PBE gives CrReO6 (P4/mmm) a calculated band-gap energy of 0.00 eV.